Relaxed structures from a DFT study of an ordered monolayer of the phosphonic acid C10H6F17O3P (R-PO(OH)2 → RPO3H* + H*, R = 1H,1H,2H,2H-perfluorodecyl, H* on a surface anion) on bare rutile GeO2(110)

They can include metastable forms, forms that only their symmetry keeps from distorting, and reference structures, such as a clean host or a free molecule. Many lattices were held, and may come from another functional. Learned potentials proposed many of the starting structures, and made any amorphous part.

A slab (20 C, 34 F, 24 Ge, 12 H, 54 O and 2 P atoms), relaxed in rev-vdW-DF2 with the first 36 atoms held:
146
Lattice="6.9763 5.0413 0 -3.643 5.0413 0 0 0 48" pbc="T T F"
O 0.502 4.201 1
O 2.828 5.882 1
O 5.153 7.562 1
Ge -0.66 3.361 2.066
Ge 1.665 5.041 2.066
Ge 3.99 6.722 2.066
O 0.484 1.776 2.162
O 2.809 3.457 2.162
O -1.805 4.944 2.163
O 5.135 5.137 2.162
O 0.52 6.625 2.163
O 2.846 8.305 2.163
Ge 2.324 1.68 2.459
Ge 4.649 3.361 2.459
Ge 6.975 5.041 2.459
O 0.502 4.2 3.44
O 2.827 5.881 3.44
O 5.153 7.561 3.44
O 2.323 1.68 4.256
O 4.649 3.361 4.256
O 6.974 5.041 4.256
Ge 0.502 4.2 5.282
Ge 2.827 5.881 5.282
Ge 5.152 7.561 5.282
O 0.053 2.372 5.391
O 2.378 4.053 5.391
O -1.375 4.349 5.39
O 4.704 5.733 5.391
O 0.95 6.029 5.39
O 3.276 7.71 5.39
Ge 1.161 0.84 5.512
Ge 3.486 2.52 5.512
Ge 5.811 4.201 5.512
O 2.323 1.68 6.677
O 4.649 3.36 6.677
O 6.974 5.041 6.677
O 0.501 4.202 7.301
O 2.824 5.882 7.302
O 5.151 7.563 7.306
Ge -0.664 3.359 8.527
Ge 1.664 5.041 8.52
Ge 3.99 6.723 8.523
Ge 2.318 1.678 8.621
O 0.452 1.816 8.571
Ge 4.653 3.366 8.629
O 2.784 3.496 8.59
O -1.779 4.903 8.574
Ge 6.971 5.04 8.628
O 5.104 5.178 8.567
O 0.548 6.59 8.596
O 2.873 8.265 8.57
O 0.498 4.2 9.764
O 2.834 5.889 9.769
O 5.148 7.551 9.786
O 2.299 1.67 10.524
O 4.678 3.391 10.544
O 6.965 5.036 10.514
O 2.379 4.058 11.629
O 0.054 2.375 11.727
Ge -1.82 2.52 11.724
Ge 3.477 2.537 11.681
Ge 0.502 4.19 11.687
O -1.362 4.342 11.695
Ge 2.822 5.874 11.687
O 0.947 6.042 11.68
O 4.686 5.734 11.798
Ge -2.499 5.85 11.773
O 3.273 7.687 11.761
Ge 2.213 9.261 11.814
O 2.325 1.748 12.978
O 4.584 3.39 13.013
O -3.612 5.045 13.001
O -1.862 2.645 13.627
O 0.582 4.226 13.585
O 2.665 5.749 13.67
H -0.801 6.466 13.796
H 1.127 7.826 13.792
H 0.076 0.813 14.327
P 1.367 5.255 14.448
H 3.801 5.83 14.641
O 0.507 6.452 14.829
P -1.48 2.081 14.984
O -0.027 1.511 15.088
O 4.524 5.953 15.37
H 2.884 3.774 15.498
H -2.64 3.898 15.792
C 1.956 4.258 15.844
H 1.226 3.44 15.945
H -0.907 4.175 15.962
C -1.701 3.431 16.139
H 2.897 5.773 17.117
C 2.177 4.947 17.199
C -1.821 3.064 17.619
F 3.891 3.357 17.619
H 1.238 5.35 17.607
F -3.206 4.999 17.822
H 4.353 7.369 17.779
H -0.89 2.637 18.024
C 2.745 3.919 18.163
F 1.846 2.881 18.335
C -2.156 4.319 18.412
F -1.07 5.174 18.406
F 4.108 5.416 19.395
C 3.206 4.393 19.585
F 3.223 8.384 19.84
C -2.56 4.019 19.885
F 1.502 5.984 19.995
F 0.088 1.113 20.221
F 3.858 3.349 20.169
F -1.61 3.19 20.412
C 2.088 4.885 20.563
F 1.152 3.899 20.68
C -2.71 5.265 20.821
F -1.481 5.844 20.955
F 3.54 6.233 21.897
C 2.593 5.255 22.01
F 6.075 4.454 22.103
C -3.273 4.93 22.25
F 0.882 6.856 22.452
F 3.162 4.146 22.56
F -0.455 2.078 22.688
F -2.492 3.956 22.8
C 1.468 5.751 22.991
F 0.534 4.761 23.109
C 0.332 1.11 23.239
F 1.598 1.597 23.385
F 2.909 7.114 24.322
C 1.979 6.119 24.434
F 5.497 5.276 24.533
C -0.228 0.767 24.668
F 0.305 7.75 24.916
F 2.567 5.022 24.991
F -1.232 2.882 25.127
F -3.055 4.882 25.246
C 0.863 6.613 25.416
F -0.103 5.654 25.531
C -0.332 1.994 25.635
F 0.886 2.604 25.737
C 1.355 6.937 26.867
F 2.335 7.868 26.856
C -0.796 1.647 27.089
F 4.982 6.061 27.081
F 1.808 5.828 27.486
F 0.304 7.426 27.564
F 0.106 0.863 27.716
F -0.918 2.804 27.779

A slab (20 C, 34 F, 24 Ge, 12 H, 54 O and 2 P atoms), relaxed in rev-vdW-DF2 with the first 36 atoms held:
146
Lattice="6.9763 5.0413 0 -3.643 5.0413 0 0 0 48" pbc="T T F"
O 0.502 4.201 1
O 2.828 5.882 1
O 5.153 7.562 1
Ge -0.66 3.361 2.066
Ge 1.665 5.041 2.066
Ge 3.99 6.722 2.066
O 0.484 1.776 2.162
O 2.809 3.457 2.162
O -1.805 4.944 2.163
O 5.135 5.137 2.162
O 0.52 6.625 2.163
O 2.846 8.305 2.163
Ge 2.324 1.68 2.459
Ge 4.649 3.361 2.459
Ge 6.975 5.041 2.459
O 0.502 4.2 3.44
O 2.827 5.881 3.44
O 5.153 7.561 3.44
O 2.323 1.68 4.256
O 4.649 3.361 4.256
O 6.974 5.041 4.256
Ge 0.502 4.2 5.282
Ge 2.827 5.881 5.282
Ge 5.152 7.561 5.282
O 0.053 2.372 5.391
O 2.378 4.053 5.391
O -1.375 4.349 5.39
O 4.704 5.733 5.391
O 0.95 6.029 5.39
O 3.276 7.71 5.39
Ge 1.161 0.84 5.512
Ge 3.486 2.52 5.512
Ge 5.811 4.201 5.512
O 2.323 1.68 6.677
O 4.649 3.36 6.677
O 6.974 5.041 6.677
O 0.5 4.203 7.303
O 2.825 5.883 7.302
O 5.151 7.564 7.306
Ge -0.665 3.36 8.525
Ge 1.663 5.041 8.518
Ge 3.993 6.726 8.528
Ge -0.002 0.002 8.628
Ge 2.315 1.677 8.629
O 0.454 1.819 8.566
Ge 4.651 3.365 8.621
O 2.779 3.493 8.591
O -1.777 4.906 8.572
O 5.106 5.18 8.57
O 0.543 6.587 8.6
O 2.875 8.267 8.576
O -1.812 2.522 9.79
O 0.491 4.194 9.77
O 2.829 5.883 9.761
O 0.004 0.01 10.513
O 2.28 1.663 10.547
O 4.663 3.383 10.524
O 2.373 4.05 11.625
Ge 3.473 2.532 11.682
Ge 0.51 4.203 11.686
O 4.704 5.738 11.731
Ge 2.837 5.877 11.677
O 0.939 6.036 11.673
Ge 5.145 7.563 11.738
O 3.276 7.696 11.689
O 0.051 2.39 11.817
O -1.355 4.345 11.766
Ge -2.518 5.846 11.815
Ge 2.201 9.25 11.772
O 2.318 1.747 13.017
O 4.585 3.374 12.98
O 3.315 10.051 12.998
O 2.79 5.811 13.564
O 0.681 4.316 13.66
O 5.002 7.657 13.661
H -0.813 6.4 13.787
H 1.104 7.819 13.791
H 6.178 5.21 14.328
P 1.582 5.375 14.439
H 0.268 3.235 14.598
O 0.727 6.565 14.848
P 5.471 7.09 14.99
O 5.543 5.528 15.082
O -0.057 2.56 15.312
H 2.611 3.461 15.364
C 2.393 4.461 15.778
H 3.376 4.943 15.897
H 3.342 7.293 16.058
H -2.657 3.725 16.172
C 4.355 7.668 16.28
H 0.703 3.866 17.025
C 1.684 4.349 17.126
F 2.835 2.281 17.498
H 1.535 5.335 17.587
C 4.833 7.255 17.676
H 4.914 6.161 17.753
H -1.144 2.627 17.882
C 2.523 3.499 18.07
F 3.73 4.125 18.338
F 2.653 7.163 18.65
F 3.731 9.095 18.738
C 3.909 7.728 18.789
F 0.821 2.275 19.14
C 1.789 3.211 19.415
F 1.175 4.369 19.807
F 5.001 6.083 20.091
F -0.229 6.677 20.169
C 4.493 7.353 20.196
F -1.452 3.177 20.445
C 2.665 2.693 20.603
F 3.502 3.702 20.975
F 2.576 6.418 21.244
C 3.525 7.379 21.428
F 1.161 1.077 21.488
F 2.909 8.597 21.481
C 1.816 2.221 21.843
F 0.897 3.19 22.132
F 5.168 6.108 22.639
C 4.281 7.136 22.798
F -0.245 5.854 22.923
C 2.638 1.925 23.149
F -2.003 3.232 23.092
F 3.462 2.975 23.424
F 2.57 5.722 23.715
C 3.365 6.786 24.027
F 0.742 0.806 24.102
F 2.577 7.872 24.281
C 1.729 1.697 24.414
F 1.157 2.891 24.749
F 4.777 5.198 25.113
C 4.167 6.4 25.328
F -0.674 4.955 25.41
F 5.123 7.345 25.568
C -1.148 6.206 25.669
F -0.099 7.04 25.935
F 2.26 5.394 26.363
C 3.281 6.267 26.613
F -3.096 5.33 26.774
F 2.764 7.489 26.927
C -2.011 6.113 26.972
F 1.227 2.292 27.381
F 4.475 4.482 27.708
F -1.252 5.561 27.945
C 4.03 5.743 27.885
F 5.075 6.542 28.195
F 3.157 5.75 28.918

A slab (20 C, 34 F, 24 Ge, 12 H, 54 O and 2 P atoms), relaxed in rev-vdW-DF2 with the first 36 atoms held:
146
Lattice="6.9763 5.0413 0 -3.643 5.0413 0 0 0 48" pbc="T T F"
O 0.502 4.201 1
O 2.828 5.882 1
O 5.153 7.562 1
Ge -0.66 3.361 2.066
Ge 1.665 5.041 2.066
Ge 3.99 6.722 2.066
O 0.484 1.776 2.162
O 2.809 3.457 2.162
O -1.805 4.944 2.163
O 5.135 5.137 2.162
O 0.52 6.625 2.163
O 2.846 8.305 2.163
Ge 2.324 1.68 2.459
Ge 4.649 3.361 2.459
Ge 6.975 5.041 2.459
O 0.502 4.2 3.44
O 2.827 5.881 3.44
O 5.153 7.561 3.44
O 2.323 1.68 4.256
O 4.649 3.361 4.256
O 6.974 5.041 4.256
Ge 0.502 4.2 5.282
Ge 2.827 5.881 5.282
Ge 5.152 7.561 5.282
O 0.053 2.372 5.391
O 2.378 4.053 5.391
O -1.375 4.349 5.39
O 4.704 5.733 5.391
O 0.95 6.029 5.39
O 3.276 7.71 5.39
Ge 1.161 0.84 5.512
Ge 3.486 2.52 5.512
Ge 5.811 4.201 5.512
O 2.323 1.68 6.677
O 4.649 3.36 6.677
O 6.974 5.041 6.677
O 0.5 4.202 7.303
O 2.826 5.882 7.302
O 5.152 7.564 7.307
Ge -0.664 3.36 8.527
Ge 1.663 5.038 8.518
Ge 3.995 6.724 8.528
Ge 2.318 1.675 8.628
O 0.456 1.818 8.57
Ge 4.651 3.364 8.622
O 2.779 3.491 8.588
O -1.777 4.904 8.57
Ge 6.974 5.043 8.626
O 5.106 5.179 8.566
O 0.545 6.586 8.596
O 2.875 8.265 8.577
O -1.809 2.522 9.79
O 0.491 4.195 9.773
O 2.831 5.876 9.762
O -0.006 0.008 10.509
O 2.287 1.656 10.545
O 4.656 3.385 10.525
O 2.36 4.04 11.64
Ge 3.476 2.53 11.689
Ge 0.498 4.228 11.693
O 4.712 5.74 11.711
Ge 2.848 5.87 11.675
O 0.944 6.04 11.674
Ge 5.141 7.57 11.74
O 3.273 7.696 11.68
Ge 1.106 0.805 11.791
O 0.05 2.409 11.846
O -1.361 4.353 11.76
Ge 2.188 9.24 11.787
O 4.582 3.346 12.989
O -1.3 6.68 13.01
O 3.308 10.055 12.993
O 2.867 5.775 13.543
H 1.948 2.177 13.729
O 0.72 4.389 13.713
O 4.993 7.67 13.655
H 1.097 7.766 13.828
H 6.196 5.236 14.329
P 1.668 5.439 14.471
H 0.217 3.399 14.623
O 0.972 6.703 14.923
P -1.491 2.085 14.985
O 5.584 5.568 15.098
O -0.04 2.615 15.273
H 2.723 3.507 15.394
C 2.463 4.498 15.805
H 3.433 4.997 15.954
H 3.358 7.348 16.056
H -2.624 3.769 16.173
C 4.377 7.71 16.277
H 0.76 3.854 17.011
C 1.729 4.356 17.138
F 2.903 2.303 17.511
H 1.551 5.335 17.603
H 4.954 6.193 17.734
C 4.862 7.287 17.668
H -1.12 2.667 17.878
C 2.565 3.511 18.09
F 3.756 4.152 18.382
F 2.684 7.162 18.64
C 3.935 7.736 18.787
F 3.744 9.102 18.758
F 0.85 2.265 19.113
C 1.812 3.199 19.42
F 1.187 4.347 19.821
F 5.051 6.085 20.064
F -0.23 6.643 20.177
C 4.525 7.346 20.187
F -1.432 3.181 20.45
C 2.671 2.663 20.614
F 3.515 3.661 21.002
F 2.619 6.367 21.209
C 3.554 7.337 21.415
F 1.121 1.074 21.471
F 2.92 8.545 21.488
C 1.812 2.19 21.846
F 0.921 3.178 22.159
F 5.202 6.061 22.615
C 4.307 7.079 22.783
F -0.253 5.783 22.878
F -1.985 3.176 23.094
C -1.011 6.888 23.141
F 3.459 2.887 23.445
F 2.6 5.644 23.669
C 3.388 6.706 24.001
F 0.75 0.689 24.073
F 2.595 7.785 24.269
C 1.728 1.582 24.402
F 1.146 2.763 24.764
F 4.797 5.101 25.064
C 4.185 6.3 25.298
F -0.639 4.841 25.352
C -1.145 6.072 25.646
F 5.141 7.241 25.555
F -0.117 6.921 25.944
F 2.289 5.258 26.316
C 3.296 6.144 26.577
F -3.08 5.121 26.713
C -2.011 5.918 26.941
F 2.757 7.355 26.897
F 1.2 2.075 27.388
F 4.53 4.378 27.659
C 4.049 5.625 27.848
F -1.246 5.349 27.899
F 5.071 6.447 28.175
F 3.169 5.596 28.874

A slab (10 C, 17 F, 16 Ge, 6 H, 35 O and 1 P atoms), relaxed in rev-vdW-DF2 with the first 24 atoms held:
85
Lattice="-5.9684 3.3609 0 -4.6508 -3.3609 0 0 0 48" pbc="T T F"
O -6.474 -0.84 1
O -4.149 0.84 1
Ge -5.311 0 2.066
Ge -2.986 1.681 2.066
O -4.167 -1.585 2.162
O -8.781 -0.097 2.163
O -1.841 0.096 2.162
O -6.456 1.584 2.163
Ge -2.327 -1.681 2.459
Ge -0.002 0 2.459
O -6.474 -0.841 3.44
O -4.149 0.84 3.44
O -2.328 -1.681 4.256
O -0.002 0 4.256
Ge -6.475 -0.841 5.282
Ge -4.149 0.84 5.282
O -4.598 -0.989 5.391
O -8.351 -0.693 5.39
O -2.272 0.692 5.391
O -6.026 0.988 5.39
Ge -3.49 -2.521 5.512
Ge -1.165 -0.841 5.512
O -2.328 -1.681 6.677
O -0.002 -0.001 6.677
O -6.482 -0.827 7.309
O -4.165 0.861 7.302
Ge -5.314 0.012 8.53
O -1.879 0.143 8.547
Ge -2.996 1.685 8.521
Ge -4.662 -3.348 8.611
Ge -2.337 -1.665 8.636
O -4.2 -1.531 8.551
O -8.757 -0.123 8.604
O -6.437 1.55 8.597
O -6.471 -0.86 9.776
O -4.131 0.832 9.784
O -4.702 -3.292 10.486
O -2.37 -1.609 10.551
O -6.042 1.033 11.595
Ge -3.531 -2.512 11.736
Ge -6.504 -0.797 11.673
O -8.367 -0.673 11.706
Ge -4.182 0.878 11.744
O -4.627 -0.954 11.771
Ge -1.156 -0.773 11.773
O -2.312 0.742 11.848
O -4.639 -3.334 12.965
O -8.268 1.661 13.03
H -7.753 0.92 13.466
O -6.587 -0.462 13.635
O -4.336 0.806 13.697
H -4.712 -2.311 14.108
P -5.269 -0.184 14.437
O -4.612 -1.556 14.811
H -7.101 2.06 15.39
C -5.703 0.474 16.044
H -5.519 2.657 15.952
C -6.292 1.89 16.118
H -6.414 -0.266 16.45
H -4.791 0.399 16.658
F -2.213 0.593 16.891
C -6.877 2.059 17.51
F -7.971 1.216 17.657
C -1.398 0.118 17.894
F -4.956 -2.424 17.969
F -5.934 1.702 18.45
F -3.533 -0.026 18.971
F -6.884 -0.83 19.119
C -2.209 0.168 19.255
C -6.707 -1.841 20.022
F -1.793 -0.832 20.078
F -5.444 -1.776 20.536
F -4.291 2.051 20.649
C -3.085 1.718 21.192
F -6.727 0.507 21.514
F -3.224 0.545 21.875
C -7.294 -0.524 22.208
F -9.325 0.734 22.249
F -6.357 -1.052 23.049
C -8.474 0.044 23.061
F -4.491 2.353 23.623
F -7.405 2.089 23.708
C -8.066 1.021 24.211
F -3.225 -1.906 24.817
F -7.287 0.414 25.129

A slab (10 C, 17 F, 16 Ge, 6 H, 35 O and 1 P atoms), relaxed in rev-vdW-DF2 with the first 24 atoms held:
85
Lattice="4.6508 3.3609 0 -3.643 5.0413 0 0 0 48" pbc="T T F"
O 0.502 4.201 1
O 2.828 5.882 1
Ge -0.661 3.361 2.066
Ge 1.665 5.041 2.066
O 0.484 1.776 2.162
O 2.809 3.457 2.162
O -1.805 4.944 2.163
O 0.52 6.625 2.163
Ge 2.324 1.68 2.459
Ge 4.649 3.361 2.459
O 0.502 4.2 3.44
O 2.827 5.881 3.44
O 2.323 1.68 4.256
O 4.649 3.361 4.256
Ge 0.501 4.2 5.282
Ge 2.827 5.881 5.282
O 0.053 2.372 5.391
O 2.378 4.053 5.391
O -1.375 4.349 5.39
O 0.95 6.029 5.39
Ge 1.161 0.84 5.512
Ge 3.486 2.52 5.512
O 2.323 1.68 6.677
O 4.649 3.36 6.677
O -1.819 2.519 7.307
O 0.501 4.195 7.302
Ge -0.66 3.359 8.531
Ge 1.663 5.038 8.518
O 0.46 1.816 8.591
O 2.778 3.493 8.574
O -1.774 4.905 8.581
O 0.548 6.581 8.563
Ge -1.315 6.72 8.64
Ge 1.004 8.398 8.614
O 0.506 4.212 9.774
O 2.815 5.874 9.779
O 1 8.38 10.492
O -1.285 6.714 10.558
O 0.068 2.368 11.641
Ge 0.508 4.184 11.699
O -1.37 4.331 11.698
Ge 2.842 5.848 11.707
Ge -2.504 5.863 11.719
O 2.372 4.037 11.758
O 0.968 5.998 11.794
Ge -0.106 7.572 11.798
O 2.291 1.726 13.023
O -3.601 5.051 12.973
O -1.66 2.464 13.649
O 0.351 4.131 13.657
H -1.028 6.179 13.746
H -2.69 4.752 14.142
P -0.867 3.54 14.411
O -1.868 4.71 14.797
H 0.43 2.001 15.609
C -0.19 2.854 15.932
H 1.019 4.684 16.035
H -1.006 2.451 16.552
C 0.676 3.877 16.703
H 1.577 3.387 17.103
F 0.447 6.716 17.367
F -1.381 4.744 17.59
C -0.063 4.468 17.894
C 0.573 5.806 18.393
F 1.909 5.585 18.603
F -0.076 3.549 18.923
F 4.276 3.616 19.214
F 2.276 1.67 19.424
C -0.055 6.419 19.689
C 0.613 7.733 20.222
F -2.755 4.092 20.586
F 0.013 5.477 20.672
F 2.417 4.017 20.964
F 0.403 1.763 21.449
C 3.492 3.329 21.45
C -0.285 0.95 22.298
F 3.055 2.343 22.284
F -1.345 3.056 22.682
F -3.036 5.252 23.021
C -1.119 1.859 23.287
F 2.329 4.641 23.57
F 0.848 2.575 24.454
C -0.415 2.139 24.653
F -1.108 3.096 25.31
F -0.388 1.027 25.417

A slab (10 C, 17 F, 16 Ge, 6 H, 35 O and 1 P atoms), relaxed in rev-vdW-DF2 with the first 24 atoms held:
85
Lattice="-5.9684 3.3609 0 -4.6508 -3.3609 0 0 0 48" pbc="T T F"
O -6.474 -0.84 1
O -4.149 0.84 1
Ge -5.311 0 2.066
Ge -2.986 1.681 2.066
O -4.167 -1.585 2.162
O -8.781 -0.097 2.163
O -1.841 0.096 2.162
O -6.456 1.584 2.163
Ge -2.327 -1.681 2.459
Ge -0.002 0 2.459
O -6.474 -0.841 3.44
O -4.149 0.84 3.44
O -2.328 -1.681 4.256
O -0.002 0 4.256
Ge -6.475 -0.841 5.282
Ge -4.149 0.84 5.282
O -4.598 -0.989 5.391
O -8.351 -0.693 5.39
O -2.272 0.692 5.391
O -6.026 0.988 5.39
Ge -3.49 -2.521 5.512
Ge -1.165 -0.841 5.512
O -2.328 -1.681 6.677
O -0.002 -0.001 6.677
O -6.482 -0.828 7.31
O -4.165 0.86 7.303
Ge -5.313 0.011 8.531
O -1.879 0.142 8.549
Ge -2.996 1.684 8.523
Ge -4.662 -3.35 8.612
Ge -2.337 -1.666 8.636
O -4.2 -1.532 8.553
O -8.757 -0.124 8.604
O -6.437 1.549 8.598
O -6.471 -0.86 9.778
O -4.131 0.831 9.785
O -4.702 -3.295 10.487
O -2.37 -1.612 10.553
O -6.042 1.03 11.597
Ge -3.53 -2.515 11.737
Ge -6.504 -0.8 11.675
O -8.368 -0.677 11.708
Ge -4.183 0.875 11.748
O -4.627 -0.957 11.772
Ge -1.156 -0.776 11.773
O -2.312 0.739 11.849
O -4.639 -3.34 12.965
O -8.269 1.659 13.031
H -7.755 0.919 13.471
O -6.588 -0.466 13.634
O -4.338 0.799 13.704
H -4.712 -2.324 14.102
P -5.27 -0.196 14.438
O -4.617 -1.569 14.808
H -7.012 2.109 15.393
C -5.713 0.438 16.054
H -5.469 2.617 16.125
C -6.272 1.865 16.173
H -6.447 -0.299 16.422
H -4.816 0.32 16.682
F -2.344 0.485 17.048
F -8.11 1.154 17.491
C -6.973 1.947 17.521
F -5.014 -2.533 17.998
C -1.456 0.005 17.986
F -6.142 1.434 18.496
F -7.744 -1.155 18.994
F -3.296 -0.659 19.355
C -2.127 0.054 19.406
C -7.111 -1.883 19.961
F -5.938 -1.264 20.28
F -1.277 -0.526 20.297
F -4.686 1.336 20.829
C -3.39 1.438 21.241
F -7.841 0.449 21.328
F -3.084 0.345 21.997
C -7.9 -0.648 22.139
F -10.151 0.074 22.466
F -6.736 -0.74 22.847
C -9.087 -0.445 23.144
F -4.797 1.712 23.68
F -8.189 1.661 23.864
C -8.758 0.523 24.328
F -3.937 -2.521 24.967
F -7.92 -0.06 25.21

A slab (20 C, 34 F, 40 Ge, 12 H, 86 O and 2 P atoms), relaxed in rev-vdW-DF2 with the first 60 atoms held:
194
Lattice="3.3333 10.0826 0 -8.2938 1.6804 0 0 0 48" pbc="T T F"
O -4.149 0.84 1
O -1.823 2.521 1
O 0.502 4.201 1
O -5.466 7.562 1
O -3.141 9.242 1
Ge -2.986 1.681 2.066
Ge -0.66 3.361 2.066
Ge 1.665 5.041 2.066
Ge -4.303 8.402 2.066
Ge -1.978 10.083 2.066
O -6.456 1.584 2.163
O 0.484 1.776 2.162
O -4.131 3.264 2.163
O -1.805 4.945 2.163
O -5.484 5.137 2.162
O 0.52 6.625 2.163
O -3.159 6.818 2.162
O -0.833 8.498 2.162
O -5.448 9.986 2.163
O 1.492 10.179 2.162
Ge -0.002 0 2.459
Ge -5.97 3.361 2.459
Ge -3.645 5.041 2.459
Ge -1.319 6.722 2.459
Ge 1.006 8.402 2.459
O -4.149 0.84 3.44
O -1.824 2.52 3.44
O 0.502 4.2 3.44
O -5.466 7.561 3.44
O -3.141 9.242 3.44
O -0.002 0 4.256
O -5.971 3.361 4.256
O -3.645 5.041 4.256
O -1.32 6.722 4.256
O 1.006 8.402 4.256
Ge -4.149 0.84 5.282
Ge -1.824 2.52 5.282
Ge 0.502 4.201 5.282
Ge -5.467 7.561 5.282
Ge -3.141 9.242 5.282
O -2.272 0.692 5.391
O 0.053 2.372 5.391
O -3.701 2.668 5.39
O -1.375 4.349 5.39
O -5.915 5.733 5.391
O 0.95 6.029 5.39
O -3.59 7.413 5.391
O -1.264 9.094 5.391
O -5.018 9.39 5.39
O -2.693 11.07 5.39
Ge -7.133 2.52 5.512
Ge -4.808 4.201 5.512
Ge -2.482 5.881 5.512
Ge -0.157 7.562 5.512
Ge 2.168 9.242 5.512
O -0.002 -0.001 6.677
O -5.971 3.36 6.677
O -3.645 5.041 6.677
O -1.32 6.721 6.677
O 1.006 8.402 6.677
O -1.817 2.517 7.314
O 0.488 4.178 7.296
O -5.462 7.55 7.28
O -3.117 9.249 7.293
O -0.815 10.917 7.309
Ge -2.985 1.676 8.527
Ge 1.645 5.023 8.472
Ge -4.285 8.411 8.462
O -5.41 9.934 8.531
Ge -1.966 10.085 8.547
O -6.426 1.544 8.6
O 0.46 1.809 8.616
O -4.103 3.224 8.564
Ge -5.963 3.361 8.643
Ge -0.664 3.352 8.553
O -1.773 4.903 8.581
Ge -3.643 5.034 8.623
O -5.516 5.18 8.568
O 0.551 6.574 8.55
Ge -1.313 6.715 8.646
O -3.185 6.858 8.585
Ge 1.013 8.396 8.626
O -0.862 8.531 8.597
Ge 3.328 10.07 8.637
O 1.465 10.212 8.577
O -5.472 7.565 9.705
O -4.149 0.861 9.784
O -1.838 2.52 9.786
O 0.529 4.216 9.782
O -3.179 9.235 9.77
O -3.66 5.035 10.507
O 1.075 8.336 10.494
O -4.981 11.691 10.537
O -5.926 3.379 10.561
O -1.288 6.688 10.558
Ge -5.464 7.547 11.5
O 0.075 2.362 11.624
O -1.255 9.082 11.57
O -2.269 0.688 11.729
Ge -7.147 2.506 11.686
Ge -1.807 2.492 11.724
Ge 0.516 4.182 11.744
O -1.354 4.333 11.691
O -3.623 7.389 11.746
Ge -3.121 9.206 11.701
Ge -0.802 10.893 11.739
O -2.706 11.045 11.716
O -3.682 2.633 11.793
Ge -4.735 4.199 11.845
O -5.889 5.764 11.844
Ge -2.493 5.837 11.758
O 1 5.999 11.819
Ge -0.105 7.585 11.778
Ge 2.131 9.201 11.854
O -5.001 9.31 11.887
O 0.003 0.044 12.988
O -6.03 3.381 13.01
O -3.578 5.026 13.009
O -1.34 6.755 13.027
O 0.97 8.403 12.991
H -1.853 7.467 13.507
O -1.644 2.474 13.638
O -2.818 9.052 13.637
O -0.93 10.817 13.642
O 0.362 4.12 13.655
H -5.815 2.793 13.786
H -4.35 11.442 13.787
H -2.583 4.746 14.394
P -2.176 10.271 14.417
P -0.816 3.495 14.451
O -3.223 11.352 14.671
O -1.81 4.574 15.026
H 0.376 1.748 15.424
H 0.135 8.38 15.387
H 0.535 10.088 15.583
H -6.717 5.848 15.747
C -0.036 2.679 15.85
F -5.516 3.595 16.046
C -0.074 9.271 16
C -1.557 9.662 15.997
H -2.207 8.831 16.317
C 1.085 3.523 16.493
H -0.806 2.394 16.584
H -1.728 10.492 16.701
F 2.592 9.589 16.793
F -4.249 5.741 16.924
C -6.135 4.3 17.068
F 2.147 7.444 17.156
H 0.688 4.165 17.292
C 0.367 9.007 17.423
C 1.891 8.721 17.592
C -5.007 5.052 17.839
F -6.684 3.364 17.923
F -0.322 7.931 17.95
F -3.723 3.028 17.963
F -1.83 4.777 18.139
F 0.081 10.106 18.222
F -3.681 10.1 18.254
C -4.065 4.134 18.692
F -5.59 5.957 18.683
C 2.414 8.884 19.062
C -2.74 4.838 19.161
C -4.497 9.879 19.33
F 2.54 10.22 19.327
F -2.997 6.147 19.44
F -4.695 8.535 19.462
F -4.756 3.732 19.796
F 0.153 3.768 19.829
F 1.501 8.343 19.918
F -1.965 8.95 20.075
F -6.553 1.544 20.327
F -2.2 2.815 20.307
F -0.412 5.855 20.334
C -2.114 4.171 20.436
C -3.776 10.414 20.618
C -0.607 4.545 20.662
C -2.648 9.457 21.142
F -0.765 10.91 21.325
F -2.835 4.567 21.525
F -4.702 10.574 21.607
F -6.285 7.009 21.664
F -6.358 4.812 21.795
F -3.23 8.424 21.82
C -0.121 4.324 22.134
C -1.62 10.171 22.086
F -0.228 8.222 22.178
C -6.86 5.959 22.298
F -0.621 3.14 22.598
F -0.593 5.34 22.908
F -2.29 11.003 22.939
C -0.76 9.194 22.953
F 0.244 9.89 23.53
F -6.555 6.023 23.612
F -1.504 8.625 23.925
